Calculated properties

| crystal | space group | system | functional | remark | result |
|---|---|---|---|---|---|
| an O vacancy near the interface of amorphous Al2O3 on amorphous InGaZn4O7 | - | 3.0 Å into the amorphous Al2O3 from interface 2, at a site bonded to 3 Al | HSE06 | one site in one model; one charge is only metastable; this method missed its lab check | (+1/0) charge transition level above the VBM of amorphous InGaZn4O7 2.53 eV; (+1/0) charge transition level below the CBM of amorphous InGaZn4O7 -0.06 eV; (+1/0) charge transition level above the VBM of amorphous Al2O3 2.47 eV; (+1/0) charge transition level below the CBM of amorphous Al2O3 2.97 eV |
| Yb replacing a host Li atom at the 180° domain wall lying in the (11-20) plane of ferroelectric LiNbO3 (R3c) | - | Y-wall, charge state +2, defect site (0.25, 0.25, 0.25) in rhombohedral coordinates of the non-polar reference structure, 82 Å² wall area per defect | PBEsol on r2SCAN+rVV10 geometries | not checked against measurements | domain-wall motion barrier without the defect, for the same wall area 0.172 eV |
| gas-phase dissociative ionization e⁻ + TaEt → Ta + C2H5⁺ + 2 e⁻ | - | - | r2SCAN-D4//ωB97X-D3(BJ) | not checked against measurements; an atom's spin-orbit lowering may be too small | thermochemical onset at 0 K 10.60 eV |
| ReHfSi | P-62m | cell and coordinates from the r²SCAN meta-GGA | LAK + Boltzmann transport with a constant mean free path | the same calculation in r2SCAN missed its lab check; so anisotropic that a polycrystal's value can lie far from the mean | apparent Hall density at T = 295 K based on the magnitude of the average R_H 0.362 ×10²² cm⁻³; Hall mobility per nm of mean free path at 295 K 4.80 cm²/Vs |
| breakup of surface-bound CH2CHC into surface-bound CHCHC and H fragments on (021)-oriented, Si-terminated C49 TiSi2 (crystal axes chosen so that a < c < b) | - | - | optB88-vdW//rev-vdW-DF2 | the same calculation in rev-vdW-DF2 missed its lab check | transition-state energy relative to the adsorbed reactant 0.99 eV |
| aqueous cleavage of the Si-As bond of Si(OH)3-AsH2 (a cluster model of arsenic-doped silicon) by HF2⁻ | - | plus 3 explicit H2O, etchant conc. 1 M, proceeding associatively | PBE0-D3(BJ)/SMD//B3LYP-D4 | this method missed its lab check | effective activation Gibbs energy at 25 °C (maximum rise above the lowest preceding minimum, reactants included) 64.7 kJ/mol; log10 of the Eyring rate constant per bond (s⁻¹) at 25 °C and 1 M etchant 1.5 |
| gas-phase reaction Rh(allyl)(cod) + NH3 → Rh(NH2)(cod) + propene | - | cod: 1,5-cyclooctadiene | transition-state theory on ωB97M(2)//PBE0-D3(BJ) | not checked against measurements; the saddle lies below the separated products; the barrier from the reactants' complex may be much higher | log10 of the effective first-order rate constant in s⁻¹ for 100 Pa of coreactant at 200 °C -7.3; log10 of the effective first-order rate constant in s⁻¹ for 100 Pa of coreactant at 300 °C -5.6; log10 of the effective first-order rate constant in s⁻¹ for 100 Pa of coreactant at 400 °C -4.5 |
| O(2×2)/Ru(0001) surface with hcp-site O at 1/4 ML coverage | - | F atom (bonded to C; one of 6 alike) of intact adsorbed hexafluoroacetylacetone (enol), θ = 0.99 nm⁻² | RPBE ΔSCF on r2SCAN+rVV10 geometries | its lab check passed, but had no case like this | F 1s binding energy (referenced to the Fermi level, calibrated to one measured line) 687.21 eV |
| fluorinated β-Ga2O3(010), with 11.6 F per nm² | - | ligand transfer F* + Al(CH3)3 → CH3* + AlF(CH3)2, which hands CH3 to a top Ga atom (originally bonded to 3 F and 2 O; already with 1 CH3 in place of as many F), 1.37 nm² cell | ωB97M-V//r2SCAN+rVV10 | not checked against measurements; a ligand has nearly transferred in the adsorbed state; the surface is metastable, as it has a lower form | pre-reaction adsorption energy, negative for a bound state -2.09 eV |
| indium monophosphide (InP) | F-43m | coherent twin interface on the (111) plane, rotation twin, hole density of 2×10²⁰ /cm³ in the valence band | r²SCAN | - | expansion normal to the fault plane 0.013 angstrom |
| densified a-SiO2 | - | one H2 molecule, at the migration bottleneck of one glass model, inside a ring with 8 Si and 8 O members, centred 1.92 Å from the nearest atom before gas insertion, tightest contact 2.18 Å from guest H to host O | rev-vdW-DF2 on r2SCAN+rVV10 geometries | not checked against measurements; the glass is a bond-switching model | bottleneck energy of the easiest permeation path through the glass, relative to the permeant in vacuum 0.86 eV; overall diffusion barrier along the optimal minimum-energy path (MEP) through the glass, referenced to the lowest-energy site 1.00 eV |
| Y-doped wurtzite Ga0.75Sc0.25N with Y on 16.7% of cation sites | - | σ = 0, Ga28Sc12Y8N48 SQS (one configuration), homogeneous P reversal, wurtzite → h-BN-like → inverted wurtzite | r2SCAN+rVV10 | - | c-axis spontaneous polarization, half the polarization change on switching 103.2 μC/cm²; mean displacement of the anion sublattice relative to the cation sublattice 1.095 angstrom; effective charge per anion over the polarisation reversal path -3.04 e |
| hydroxylated monoclinic HfO2(-111), with 2.3 terminal OH and 2.3 bridging OH per nm² | - | Hf atom (in C9H17HfN2O3; bonded to 2 N and 5 C, and to 2 O of the surface) of the adsorbed product of the step O-Hf(C5H5)(NMe2)2* + O3 → O-Hf(C5H5)(NMe2)(NMeCH2-OOOH)* (earlier: HfCp(NMe2)3 binds at O-H and loses NMe2 as HNMe2), coverage 0.76 per nm² | r2SCAN+rVV10 | the product may have lower forms | height h above the top non-H atom of the adsorbate-free slab 1.0 angstrom |
| 2-atom Co cluster on CH3-terminated Si(111), with one CH3 per top-layer Si atom | - | lowest-energy 3D or upright configuration | r2SCAN+rVV10 | may include a change of the surface itself | smallest Co-Co separation within the cluster 2.18 angstrom; d_min(H_surf) 1.87 angstrom; total Bader charge of the cluster 0.04 e; m_s of the cluster (Hirshfeld, net) 4.0 μ_B; adhesion energy of the cluster to the support, without cluster relaxation energy (positive = attractive) 0.73 eV |
| OH-terminated disordered RuO2 layer on Ru(0001) at 3.8 OH/nm², modelling native ruthenium oxide | - | reaction HfCl4 → HfCl3* + Cl* at a full inhibitor layer of aniline (bound by aniline + OH* → C6H6N* + H2O; 3.8 per nm²), slab cell with a surface area of 1.57 nm² | optB88-vdW//r2SCAN+rVV10 | not checked against measurements; its electronic state is in doubt; one patch of a glass that a learned potential made; the top may be a constrained point on the way into the layer | E_TS relative to the separated reactants 0.80 eV; shift of the transition-state energy by the inhibitor, inhibited less uninhibited surface, each at its best site 2.65 eV |
| the gas-phase ligand exchange In(CH3)3 + Si2H6 → InH(CH3)2 + CH3SiH2SiH3 | - | - | transition-state theory with Eckart tunneling on PBE0-D3(BJ)//ωB97X-D3(BJ) | not checked against measurements | base-10 logarithm of the limiting high-pressure rate constant k_∞ in cm³ molecule⁻¹ s⁻¹ at 100 °C -30.5; base-10 logarithm of the limiting high-pressure rate constant k_∞ in cm³ molecule⁻¹ s⁻¹ at 200 °C -27.3; base-10 logarithm of the limiting high-pressure rate constant k_∞ in cm³ molecule⁻¹ s⁻¹ at 300 °C -25.1; base-10 logarithm of the limiting high-pressure rate constant k_∞ in cm³ molecule⁻¹ s⁻¹ at 400 °C -23.6 |
| pyridine adsorbed on hydroxylated wurtzite ZnO(10-10), with 3.0 terminal OH, 3.0 bridging OH and 3.0 H2O per nm² | - | undissociated, 0.75 molecules/nm² | RPBE-D3//r2SCAN+rVV10 | not checked against measurements | adsorbate binding energy E_b (more negative = stronger binding) -0.60 eV |
| added oxygen atom in amorphous TiN | - | averaged over the simulated samples | r²SCAN | not checked against measurements; a most stable site has a host atom moved to another place, and a lower one may have been missed; leaves out a cell with no converged saddle; a learned potential made the glass | zero-point correction to the activation energy of diffusion 0.01 eV |
| N–Sr pair (neutral atoms, isolated) | - | zero of energy at infinitely separated atoms, lowest electronic state obtained | scalar-relativistic CCSD(T) | not checked against measurements | two-body interaction energy at 0.45 Å separation 781.5 eV; two-body interaction energy at 0.5 Å separation 581.6 eV; two-body interaction energy at 0.6 Å separation 341.0 eV; two-body interaction energy at 0.7 Å separation 205.1 eV; two-body interaction energy at 0.8 Å separation 122.1 eV; two-body interaction energy at 0.9 Å separation 72.28 eV |
| amorphous form of AlOF | - | reaction Al(PMe3)2* + 3 F* → Al vacancy + AlF3(PMe3)2(g) at a top Al atom (originally bonded to 4 F and 2 O), for a reconstructed variant of the surface, lateral cell area 1.39 nm² | ωB97M-V//r2SCAN+rVV10 | not checked against measurements; a state may be metastable; one site of one small amorphous model | etch product desorption energy 3.97 eV |
| CoAl | Pm-3m | free-standing 0.8 nm thick (110) film, 4 atomic layers, with 8.9 N atoms/nm² adsorbed in an ordered layer on the top face, 300 K, current along [001] | r2SCAN on rescaled PBEsol geometries | not checked against measurements | ballistic conductance per unit width for a Fermi level shift of -0.2 eV 7.33 G₀/nm; ballistic conductance per unit width for a Fermi level shift of -0.1 eV 4.71 G₀/nm; ballistic conductance per unit width for a Fermi level shift of +0.1 eV 5.81 G₀/nm; ballistic conductance per unit width for a Fermi level shift of +0.2 eV 5.06 G₀/nm |
| pristine W(110) | - | reaction Hf(NMe2)4 → C8H23HfN4* + H* (by C-H scission; Hf(NMe2)4 = tetrakis(dimethylamido)hafnium) at a full inhibitor layer of acetylacetone (enol) (bound by Hacac → C5H7O2* + ½ H2; 2.7 per nm²), less one molecule per cell,, A = 1.48 nm², P = 10 Pa | transition-state theory on rev-vdW-DF2//r2SCAN+rVV10 | not checked against measurements; with estimated vibrations | Arrhenius activation energy of the surface reaction starting from the adsorbed state at 250 °C 0.20 eV; decadic logarithm of the rate coefficient in s⁻¹ for reaction out of the adsorbed state at 250 °C 6.6; log k_b (base 10, backward reaction, s⁻¹) at 250 °C 5.0; log10 of the reactive uptake coefficient at 250 °C -6.6 |
| 5-layer stack of WS2 in AbA BcB CbC BaB AbA stacking | - | stacking order: bottom → top, anions: uppercase | optB86b-vdW | not checked against measurements | valence band edge E_v relative to the vacuum above the top surface -5.371 eV; conduction band minimum relative to the top vacuum level -4.278 eV |
| V_O+2H complex in a-InGaZnO (In:Ga:Zn = 1:3:2) | - | site-averaged | HISS | a learned potential made the glass; not checked against measurements | lowest barrier for a single H hop between metal atoms, charge state 0 0.82 eV; H2 formation barrier from two metal-bound H (lowest single hop, charge state 0) 1.62 eV; minimum activation barrier for one-step conversion of two M–H bonds to one M–H bond and one O–H bond at charge 0 1.71 eV |
| the aqueous cleavage of the Si-O bond of SiF3-OSiH3 (a cluster model of SiO2) by water (helped by ethylenediamine) | - | 3 further explicit waters, etchant at 1 mol/L, associative path | r2SCAN-D4/SMD//B3LYP-D4 | this method missed its lab check; the change with temperature is unreliable; another path, with a much lower barrier, may be taken instead | log10 of the Eyring rate constant per bond (s⁻¹) at 80 °C and 1 M etchant 6.5 |
| gaseous ZrF(NMe2)2 | - | name: bis(dimethylamido)fluorozirconium | binary-encounter-Bethe (BEB) theory on Hartree-Fock orbitals with an ωB97M-V threshold | not checked against measurements; Hartree-Fock's electronic state may differ from DFT's | maximum total electron-impact ionization cross section 20.6 Å²; incident electron energy at maximum ionization cross section 78 eV |
| carbon-doped oxide (SiCOH) with one CH3 per Si (amorphous Si22C22O33H66 model) | - | reaction Si-CH3 + NH3 → Si-NH2 + CH4 of one molecule with one Si-CH3 bond, for one 1.84 Å Si–C bond selected for low product energy, attacked Si coordinated by 3 O and 1 C, leaving C by 3 H and 1 Si, at 110°, 112° and 112° to the breaking bond | transition-state theory on r2SCAN+rVV10 | not checked against measurements; the glass is a bond-switching model; no tunnelling or back reaction | log10 of the pre-exponential factor in s⁻¹ at 25 °C, including the zero-point contribution 13.9; common logarithm of the rate constant in s⁻¹ at T = 400 °C, given a molecule neighboring the bond -7.4; log10 of the rate in s⁻¹, normalized per bond, at the equilibrium gas loading for 1 bar and 400 °C -12.2; log10 of the pre-exponential factor in s⁻¹ at 400 °C, including the zero-point contribution 12.8; common logarithm of the rate constant in s⁻¹ at T = 900 °C, given a molecule neighboring the bond 0.9; log10 of the rate in s⁻¹, normalized per bond, at the equilibrium gas loading for 1 bar and 900 °C -4.5 |
| the reaction Nb(Cp)* → Nb(cyclo[CCHCHCHCH])* + H* on Si-terminated NbSi2(10-12) | - | - | rev-vdW-DF2 | the barrier may be too low, as DFT didn't follow the whole path | breaking C-H bond distance at the TS 1.71 angstrom; imaginary frequency of the transition state (magnitude, rigid slab) 838 cm^-1; Bader charge on the adsorbate in the transition state (net) 0.07 e; zero-point vibrational energy correction to the forward reaction barrier -0.19 eV |
| one Mo adatom on free-standing graphene with an isolated C vacancy at a biaxial tensile strain of 2% | - | adsorbed state, 71-atom supercell of the sheet | r2SCAN+rVV10 | - | work function on the adatom side of the sheet 3.83 eV |
| copper dialuminide (CuAl2) | I4/mcm | substitutional tantalum impurity at the copper site (TaCu), rich limits from the elemental reference phases or the onset of spontaneous vacancy formation, neglecting secondary compound phases | RPBE on r2SCAN geometries | not checked against measurements | solution energy of Ta under Cu-rich conditions, relative to bulk Ta 1.81 eV; solution energy of Ta under Al-rich conditions, relative to bulk Ta 1.36 eV |
| first transition state in the aqueous cleavage of the Ti-N bond of Ti(OH)3-NHTi(OH)3 (a cluster model of the oxidised surface of a nitride of Ti) by H2SO4 | - | 3 further explicit waters, etchant at 1 mol/L, its parts already together, a path on which the metal first binds the new group; at this point: Ti-O forms | ωB97M-V/SMD//B3LYP-D4 | - | Ti-N WBO (bond to leaving group) 0.49; IAO charge on the central Ti atom 1.48 e; IAO charge on the leaving N -0.91 e; WBI(Ti–O, forming) 0.11 |
| AlN | P63mc | ordered alloy with Sb on 1 of 8 N sites, wurtzite structure, neutral Al8N7Sb cell of symmetry P3m1, in tension along [0001], other stresses relaxed | r²SCAN | - | bond distance r_Al–N (bond with the largest elongation, ε_tensile = 9.4%) 2.372 angstrom; bond distance r_Al–N (bond with the largest elongation, ε_tensile = 10%) 2.458 angstrom |